With r2SCAN on r2SCAN+rVV10 geometries, we obtain for the reaction Si-N + NH3 → Si-NH2 + H-N of one molecule with one Si-N bond in hydrogenated amorphous silicon carbon nitride (SiCN:H) with 21 at.% H (model composition Si₄₆N₃₂C₂₆H₂₈) (at one 1.84 Å bond picked for a low transition state, with the attacked Si bonded to 1 N and 3 C, and the leaving N to 3 Si at angles of 84° and 132° to the bond) (remark: not checked against measurements; the glass is a bond-switching model; this glass's gap and easiest reactions may be those of defects) a pre-reactive complex energy relative to the separated reactants (free molecule and empty glass) of -0.08 eV.
With PBE0-D3(BJ) on r2SCAN+rVV10 geometries, we obtain for the reaction Ge-O + H2 → Ge-H + H-O of one molecule with one Ge-O bond in non-crystalline GeO₂ (at one 1.74 Å bond picked as typical, with the attacked Ge bonded to 4 O, and the leaving O to 2 Ge at an angle of 126° to the bond) (remark: not checked against measurements; a learned potential made the glass) a pre-reactive complex energy relative to the separated reactants (free molecule and empty glass) of -0.10 eV.
Calculations on the reaction Si-H + H2O → Si-OH + H2 of one molecule with one Si-H bond in amorphous silicon nitride with excess silicon and 13 at.% incorporated H (SiN:H, simulated as Si₅₂N₅₆H₁₆) (at one 1.49 Å bond picked for a low transition state, with the attacked Si bonded to 1 H, 2 N and 1 Si, and the leaving H to 1 Si) with rev-vdW-DF2 on r2SCAN+rVV10 geometries (remark: not checked against measurements; the glass is a bond-switching model) yield a pre-reactive complex energy relative to the separated reactants (free molecule and empty glass) of 0.01 eV.
With rev-vdW-DF2 on r2SCAN+rVV10 geometries, we obtain for the reaction Si-O + HCl → Si-Cl + H-O of one molecule with one Si-O bond in Si₃₂P₄O₇₄ supercell representing PSG with Si/P = 8 (at one 1.63 Å bond picked for a low product, with the attacked Si bonded to 4 O, and the leaving O to 2 Si at an angle of 137° to the bond) (remark: not checked against measurements; the glass is a bond-switching model; the starting state may be no true minimum) a pre-reactive complex energy relative to the separated reactants (free molecule and empty glass) of -0.39 eV.
Calculations on the reaction Si-N + H2S → Si-SH + H-N of one molecule with one Si-N bond in a-SiN:H with 20 at.% H (Si₄₄N₆₂H₂₆ model) (at one 1.79 Å bond picked for a low transition state, with the attacked Si bonded to 1 H and 3 N, and the leaving N to 1 H and 2 Si at angles of 119° and 126° to the bond) with PBE0-D3(BJ) on r2SCAN+rVV10 geometries (remark: not checked against measurements; the glass is a bond-switching model; includes a lasting rearrangement of the glass) yield a pre-reactive complex energy relative to the separated reactants (free molecule and empty glass) of -0.17 eV.
Calculations on the reaction Si-N + H2O → Si-OH + H-N of one molecule with one Si-N bond in non-crystalline Hf₂Si₂O₅N₂ (at one 1.78 Å bond picked for a low transition state and for a low product, with the attacked Si bonded to 3 O and 1 N, and the leaving N to 3 Si at angles of 116° and 120° to the bond) with rev-vdW-DF2 on r2SCAN+rVV10 geometries (remark: not checked against measurements; a learned potential made the glass; the search is unsure in glasses with a metal) yield a pre-reactive complex energy relative to the separated reactants (free molecule and empty glass) of -0.25 eV.
With r2SCAN on r2SCAN+rVV10 geometries, we obtain for the reaction Si-O + NH3 → Si-NH2 + H-O of one molecule with one Si-O bond in SiCO glass without hydrogen (carbon content 9 at.%, represented by Si₄₂C₁₀O₆₄) (at one 1.68 Å bond picked for a low transition state and for a low product, with the attacked Si bonded to 3 O and 1 C, and the leaving O to 2 Si at an angle of 125° to the bond) (remark: not checked against measurements; the glass is a bond-switching model) a pre-reactive complex energy relative to the separated reactants (free molecule and empty glass) of -0.64 eV.
With r2SCAN+rVV10, we obtain for the reaction Si-Si + HCl → Si-Cl + H-Si of one molecule with one Si-Si bond in amorphous hydrogenated silicon carbide (a-SiC:H) containing 42 at.% hydrogen (Si₄₀C₄₄H₆₀ model) (at one 2.4 Å bond picked for a low transition state, with the attacked Si bonded to 3 C and 1 Si, and the leaving Si to 3 C and 1 Si at angles of 96°, 101° and 118° to the bond) (remark: not checked against measurements; the glass is a bond-switching model) a pre-reactive complex energy relative to the separated reactants (free molecule and empty glass) of -0.31 eV.